Q: What does r2SCAN-L give for Hf$_4$CN$_3$ (R$\bar{3}$m)?
A: The volume is 11.9 Å3/atom.

Task: estimate the r2SCAN+rVV10 result for BiHg$_2$I (P$\bar{4}$m2) (spin polarisation off).
Answer: ρ 7.77 g/cm³, cohesive energy per atom 1.37 eV per atom and electronic DOS g(E$_F$) 0.022 per eV per atom

Task: estimate the r2SCAN+rVV10 result for a neutral Te monovacancy (V$_{\mathrm{Te}}$) in W$_3$TeO$_{12}$ (P1).
Answer: change in net magnetic moment per vacancy 0.00 μB

Q: What does r2SCAN, of the electrons alone, at long wavelengths give for tetragonal ordered Ba0.5Ca0.5O2 (P4/mmm)?
A: The linear birefringence is 0.073 and the index of refraction is 1.819.

Q: What does r²SCAN give for a neutral O monovacancy (V$_{\mathrm{O}}$) in AlY$_3$O$_6$ (Cmc2$_1$) (μ_O at the O-rich limit)?
A: The defect formation energy is 6.61 eV.

Task: estimate the r2SCAN+U+rVV10 result for MnCs$_2$Cl$_6$ (Fm$\bar{3}$m).
Answer: formation energy -1.71 eV per atom

Task: estimate the r²SCAN result for a (3 1 2)-oriented AlZr$_2$ surface (I4/mcm).
Answer: surface energy 1.83 J/m^2

Q: What does r²SCAN give for OsV$_3$Ta$_2$ (P6$_3$/mmc)?
A: The magnetic moment is 0.00 μ_B/atom.

Task: estimate the r²SCAN result for Cu$_2$Sc$_5$Sb (I4/mcm).
Answer: minimum swap energy ΔE$_{swap}$ over pairs of unlike atoms 0.92 eV

Q: What does PBEsol give for Hf$_2$CN (R$\bar{3}$m)?
A: The modulus of rigidity is 198 GPa and the Young's modulus is 476 GPa.

Task: estimate the r²SCAN result for the (010) surface of Pr2Al2Ge (Immm).
Answer: work function Φ 3.63 eV

Task: estimate the r²SCAN result for FeCoNi3 (Cmcm).
Answer: magnetic moment 1.39 μ_B/atom